Calculated properties

We ran hybrid DFT (HSE06) on interstitial F in InGaZnO4 in P2/m (Ga and Zn ordered in rows, charge 0, spin 1/2, about Cs symmetry, nucleus: Ga with 5 O at 1.94 to 2.11 Å and 1 F at 2.03 Å, 4.26 Å from the atom with the most spin) (remark: the isotropic part lacks core polarization) and found that its principal ⁶⁹Ga hyperfine value (smallest in size) is -6.89 MHz, its principal ⁶⁹Ga hyperfine value (middle in size) is -8.10 MHz and its principal ⁶⁹Ga hyperfine value (largest in size) is -8.31 MHz.

When an excess Be atom in non-crystalline TaN (seeded in the largest open-volume sites and relaxed, site-averaged) is calculated with DFT (r2SCAN) (remark: a learned potential made the glass), the magnetic moment of Be (at the easiest hop's saddle) is 0.0 μB and the distance from Be to its nearest atom (at the easiest hop's saddle) is 1.67 Å.

When the reaction Mo(CO)6 → Mo(CO)5* + CO at a full inhibitor layer of bis(dimethylamino)dimethylsilane (bound by SiMe2(NMe2)2 + H* → SiC4H12N* + C2H7N; 1.8 per nm²) on amorphous Al₂O₃ film surface with an areal OH density of 7.2/nm² (lateral cell area 1.11 nm², under 10 Pa of gas) is calculated with transition-state theory on ωB97M-V//r2SCAN+rVV10 (remark: not checked against measurements; one patch of a glass that a learned potential made; the slab has a lower form; with estimated vibrations), the log10 of the net rate per site in s⁻¹, ignoring competing reactions (150 °C) is -12.4, the log10 of the net rate per site in s⁻¹, ignoring competing reactions (250 °C) is -10.2 and the log10 of the net rate per site in s⁻¹, ignoring competing reactions (350 °C) is -8.7.

We ran transition-state theory on optB88-vdW//r2SCAN+rVV10 on the reaction RuCpEt(CO)2 → C9H9O2Ru* + H* (by C-H scission; RuCpEt(CO)2 = dicarbonyl(cyclopentadienyl)(ethyl)ruthenium) on bare Cu(111) (0.88 nm² cell, gas at 10 Pa) (remark: r2SCAN+rVV10 missed its lab check on sticking probabilities; a lower path may exist; with estimated vibrations) and found that its log10 of the rate constant of the reaction from the adsorbed state in s⁻¹ (250 °C) is -3.7.

When acetic acid adsorbed on AlN(0001), with NH2 on three in four of the top Al atoms and NH3 on the rest (coverage 1.00 per nm², reacted: split into C2H3O2 (unbound) and H (on N), 1 O-H bond opened) is calculated with RPBE-D3//r2SCAN+rVV10 (remark: not checked against measurements; the slab has an unscreened polarization field; other products may be lower), the reactive adsorption energy from the gas (negative if exothermic) is -0.80 eV.

When a Cl-for-Al substitution in Cu3Al in Pmmn, no. 59 (cell chosen so that a < b) is calculated with RPBE + defect scattering theory (remark: not checked against measurements), the residual resistivity in the dilute limit (averaged over directions) is 13.5 μΩ cm per at.%.

We ran PBEsol on HSE06 geometries on a C vacancy with 3 N in place of 3 Si beside it (charge +3; 3.7 Å into the 4H-SiC from the interface at the Si face (0001) of 4H-SiC; nearest its centre are C at 1.8 Å, N at 2.3 Å and Si at 2.4 Å) in a stack of 4H-SiC with SiO₂ films on its polar faces (remark: atoms' shifts narrowly missed their lab check; one small model of the interface; includes a wider rearrangement of the stack; atoms move off their sites) and found that its initial-state C 1s binding-energy shift caused by the defect (one atom 1.8 Å from the defect's centre) is 3.86 eV, its initial-state Si 2p binding-energy shift caused by the defect (one atom 2.4 Å from the defect's centre) is 1.55 eV, its initial-state C 1s binding-energy shift caused by the defect (one atom 2.6 Å from the defect's centre) is 3.83 eV, its initial-state C 1s binding-energy shift caused by the defect (one atom 2.9 Å from the defect's centre) is 2.39 eV, its initial-state C 1s binding-energy shift caused by the defect (one atom 3.0 Å from the defect's centre) is 2.37 eV and its initial-state Si 2p binding-energy shift caused by the defect (one atom 3.1 Å from the defect's centre) is 1.37 eV.

When the reaction O-H* + Hf(NMe2)4 → O-Hf(NMe2)3* + HNMe2 (Hf(NMe2)4 = tetrakis(dimethylamido)hafnium) at a full inhibitor layer of butylamine (bound by BuNH2 + OH* → C4H10N* + H2O; 4.2 per nm²), less one molecule per cell, on amorphous HfO₂ film surface with an areal OH density of 6.7/nm² (A = 1.19 nm² per cell) is calculated with r2SCAN+rVV10 (remark: not checked against measurements; from a constrained structure, not a true saddle; one patch of a glass that a learned potential made; the top may be a constrained point on the way into the layer), the transition-state energy (relative to the separated reactants) is -0.42 eV and the shift of the transition-state energy by the inhibitor (inhibited less uninhibited surface, each at its best site) is 1.63 eV.

When the intermediate in the aqueous cleavage of the Ge-Ge bond of Ge(GeH3)3-GeH3 (a cluster model of germanium) by OH⁻ (3 further explicit waters, etchant at 1 mol/L, direct path with no adduct; at this point: with the bond broken and a new group on the center) is calculated with B3LYP-D4/C-PCM, the Ge-Ge distance (bond to the leaving group) is 4.152 Å, the Ge-O distance (new bond) is 1.857 Å and the angle between the new bond and the bond to the leaving group is 52 degrees.

We ran B3LYP-D4/C-PCM on the second intermediate in the aqueous oxidation of the Ga-P bond of Ga(OH)2(H2O)-PH2 (a cluster model of GaP) by H2O2 (3 further explicit waters, etchant at 1 mol/L, multistep oxidation; at this point: with the bond whole and a new group other than water on the metal after the oxidant has split) and found that its Ga-P distance (bond to the leaving group) is 2.604 Å.

We ran ωB97M-V//r2SCAN+rVV10 on the reaction [C7H17NO2Si]H* + Ru(EtCp)2 → [C7H17NO2Si]Ru(EtCp)* + EtCpH (Ru(EtCp)2 = bis(ethylcyclopentadienyl)ruthenium) at a full inhibitor layer of (3-aminopropyl)triethoxysilane (bound by APTES + H* → SiC7H18NO2* + C2H6O; 1.4 per nm²), less one molecule per cell, on amorphous SiO₂ film surface with an areal OH density of 4.1/nm² (A = 1.45 nm² per cell) (remark: not checked against measurements; one patch of a glass that a learned potential made; other bonds change too; the separated products may be too high; the slab has a lower form) and found that its reaction energy (from the separated reactants to the separated products) is 2.66 eV.

When the gas-phase dissociative ionization e⁻ + Mo(NtBu)Me → Mo(NtBu)⁺ + CH3 + 2 e⁻ is calculated with B2GP-PLYP-D3(BJ)//ωB97X-D3(BJ) (remark: not checked against measurements; spin-contaminated), the thermochemical threshold energy at 0 K is 8.83 eV.

We ran r2SCAN+rVV10 on the CH₄/CoSi₂(111) adsorption system, bare substrate with Si-Co-Si trilayer termination (not dissociated, surface concentration 0.91E14 cm-2) (remark: not checked against measurements) and found that its adsorption energy (negative if bound) is -0.12 eV.

When Ta-doped monoclinic ZrO₂ (P21/c) with 12.5% of cation sites doped and charge-compensating cation vacancies on 3.12% of cation sites (σ = 0, single SQS configuration, Zr₂₇Ta₄O₆₄) is calculated with HSE06 on r2SCAN+rVV10 geometries (remark: not checked against measurements), the theoretical band gap (counting any defect levels) is 5.0 eV.

When an isolated pair of neutral Kr and Tl atoms (lowest electronic state found, positive if the Tl end is positive) is calculated with scalar-relativistic r2SCAN, the dipole moment (0.8 Å apart) is -4.35 D, the dipole moment (0.9 Å apart) is -3.79 D, the dipole moment (1 Å apart) is -3.66 D, the dipole moment (1.1 Å apart) is -3.75 D, the dipole moment (1.2 Å apart) is -3.96 D and the dipole moment (1.3 Å apart) is -4.23 D.

When monoclinic P21/c Hf₀.₅Zr₀.₅O₂ with 12.5% cation-site Gd doping and 3.12% of O sites vacant for charge compensation (polar-phase (001) in-plane lattice, ε_∥ = +2%, this phase in its lowest-energy epitaxial orientation, single quasirandom Hf₁₄Zr₁₄Gd₄O₆₂ supercell) is calculated with DFT (LDA) (remark: not checked against measurements), the mean static permittivity (at fixed strain) is 18.3, the static permittivity normal to the film (at fixed strain, with its long axis in the film's plane and its twofold axis in the film's plane) is 20.4, the mean optical permittivity is 4.99, the lowest principal static permittivity (at fixed strain) is 15.9, the middle principal static permittivity (at fixed strain) is 18.5 and the highest principal static permittivity (at fixed strain) is 20.4.

When a pair of neutral Ca and Kr atoms in vacuum (for the lowest-energy unrestricted determinant found) is calculated with scalar-relativistic ωB97M-V (remark: unlike r2SCAN's), the net number of unpaired spins (1.1 Å apart) is 2.

We ran r2SCAN+rVV10//rev-vdW-DF2 on CH₃CH(CH₃)NC(CH₃)NC(CH)CH₃* on Al/Ni-terminated NiAl(110) (remark: the same calculation in rev-vdW-DF2 missed its lab check) and found that its formation energy (against CH4(g), NH3(g) and H2(g)) is 7.36 eV.

When the aqueous cleavage of the Si-H bond of Si(BH3⁻)(SiH3)(OH)-H (a cluster model of silicon with boron) by OH⁻ (3 additional explicit H₂O, etchant at 1 mol L⁻¹, associative reaction path) is calculated with PBE0-D3(BJ)/SMD//B3LYP-D4 (remark: this method missed its lab check; continuum solvation is poor at so high a charge), the Gibbs energy barrier at 25 °C (largest rise from the reactants or any minimum reached first) is 77.6 kJ/mol and the log10 of the Eyring rate per bond in s⁻¹ (25 °C, 1 mol/L of etchant) is -0.8.

When an N atom (bonded to 3 C) of gaseous N,N-dimethylpropylamine (NMe2Pr) (isolated molecular species) is calculated with r2SCAN ΔSCF on r2SCAN+rVV10 geometries, the core-level N 1s binding energy (from the vacuum level, calibrated to one measured line) is 404.51 eV, the core-level N 1s binding-energy shift (relative to N bonded to 3 H in gaseous NH3) is -1.01 eV, the initial-state part of the N 1s shift (relative to N bonded to 3 H in gaseous NH3) is 0.39 eV and the final-state (screening) part of the N 1s shift (relative to N bonded to 3 H in gaseous NH3) is -1.40 eV.

We ran DFT-PBEsol on Vac_Al in AlCu in C2/m, monoclinic (angle between the a and c axes of 125°) (remark: not checked against measurements; its lowest form is Cu vacancy plus Cu on Al's site) and found that its binding energy (positive if they attract) (Cu vacancy and Cu on Al's site) is -0.01 eV.

When a Ga atom (with a share of the trapped electrons; neighbours O at 1.89, 1.89 and 1.98 Å; nearest metal Zn at 2.38 Å; 2.68 Å from the defect) at interstitial H (charge -1; as a hydroxyl; nearest metals Ga at 2.3 Å, Zn at 2.4 Å, Ga at 2.7 Å, Ga at 2.8 Å and Zn at 2.9 Å) in amorphous ternary oxide containing gallium and zinc in a mole ratio of 1 to 2 is calculated with r2SCAN ΔSCF (remark: not checked against measurements; a learned potential made the glass; metals trap two of the electrons, and in HSE06 such forms are almost never as stable as charge +1; without the cell's charged background, about 0.2 eV higher per unit of positive charge), the core-level Ga 2p binding-energy shift (relative to its element's mean in the defect-free film) is -0.89 eV.

We ran r2SCAN+rVV10//rev-vdW-DF2 on the decomposition of TiCl₄* into TiCl₃* and Cl* over Si/Ti-terminated TiSi₂(131) in the C54 phase (lattice constants ordered a < b < c) (remark: this method puts whole depositions too far uphill) and found that its reaction energy (each species adsorbed separately) is -1.05 eV.

When the reactant-complex minimum on the gas-phase potential energy surface for the oxidative addition Co(CO)₃ + Si₂H₆ → Co(SiH₃)₂(CO)₃ (doublet state) is calculated with ωB97X-D3(BJ), the Si-Si distance (bond that the reaction breaks) is 2.33 Å, the Si-Si Mayer bond order (bond that the reaction breaks) is 0.93, the Co-Si distance (shorter bond that the reaction forms) is 2.36 Å, the Co-Si Mayer bond order (shorter bond that the reaction forms) is 0.58, the Co-Si distance (longer bond that the reaction forms) is 3.50 Å and the Co-Si Mayer bond order (longer bond that the reaction forms) is 0.05.

When an isolated pair of neutral Sb and Pb atoms (lowest electronic state found, relative to the separate atoms) is calculated with scalar-relativistic PBE0 (remark: not checked against measurements), the interaction energy (0.9 Å apart) is 576.3 eV, the interaction energy (1 Å apart) is 365.7 eV and the interaction energy (1.1 Å apart) is 233.3 eV.

When the (111) coherent twin boundary in Au in Fm3̄m, cubic (3% tensile strain normal to the plane, including the work done against the constant normal stress) is calculated with DFT (r2SCAN) (remark: rough), the expansion normal to the fault is 0.02 Å.

We ran transition-state theory on optB88-vdW//r2SCAN+rVV10 on the reaction C2H3O2* + H2 → AcOH + H* at a full inhibitor layer of acetic acid (bound by AcOH → C2H3O2* + ½ H2; 7.6 per nm²) on Ru (0001), bare (lateral cell area 1.57 nm², under 10 Pa of gas) (remark: r2SCAN+rVV10 missed its lab check on layers' densities and losses) and found that its log10 of the reverse rate constant in s⁻¹ (250 °C) is 8.2, its Arrhenius activation energy of desorption of the gaseous product (250 °C) is 0.73 eV, its log10 of the rate constant of desorption of the gaseous product in s⁻¹ (250 °C) is 12.2 and its log10 of the reaction probability per collision (250 °C) is -18.1.

When Al substituting for one Nb atom at a depth of 1.2 Å in Si-terminated NbSi₂(101̄2) is calculated with rev-vdW-DF2 (remark: this method missed its lab check on pure metals), the substitution energy (Al taken from solid Al, Nb returned to solid Nb) is 1.44 eV and the segregation energy (from the like site 4.1 Å deep, negative if this site is favored) is -1.59 eV.

When Feᵢ in SeZn is calculated with DD-RSH-CAM (remark: a lower state may be missing; less sure for a partly filled d or f shell; this method missed its lab check), the transition level above valence band (+2/+1) is 2.14 eV and the transition level below conduction band (+2/+1) is 0.94 eV.

When In-substituted wurtzite AlN (41.7% cation-site substitution) (zero stress, one Al₂₈In₂₀N₄₈ special quasirandom structure (SQS), single-domain) is calculated with DFT-PBEsol (remark: the same calculation in r2SCAN+rVV10 missed its lab check), the piezoelectric constant d33 is 6.1 pm/V, the piezoelectric constant d31 is -2.9 pm/V, the piezoelectric constant d15 is -5.3 pm/V and the piezoelectric constant d33,f of a clamped film (along c) is 4.20 pm/V.

When F_P in c-BP is calculated with DFT (r2SCAN), the unpaired electrons (charge +1) is 1, the unpaired electrons (charge 0) is 0.0, the unpaired electrons (charge -1) is 1, the local moment on the F atom (charge +1, in its PAW sphere) is 0.03 μB and the local moment on the F atom (charge -1, in its PAW sphere) is 0.03 μB.

We ran DFT (r2SCAN) on the Vac_Si–In_Si complex in Si (spin-polarized, total moment 0 μB at charge state +1 and 1 μB at charge state 0) (remark: it has rearranged away from the named sites; such values missed their lab check) and found that its relaxation energy (charge +1, from the geometry of charge 0) is 0.02 eV, its Huang Rhys factor (charge +1, from the geometry of charge 0) is 0.71, its effective phonon energy (charge +1, along the +1/0 configuration coordinate) is 29 meV, its relaxation energy (charge 0, from the geometry of charge +1) is 0.02 eV, its Huang Rhys factor (charge 0, from the geometry of charge +1) is 0.70 and its effective phonon energy (charge 0, along the +1/0 configuration coordinate) is 29 meV.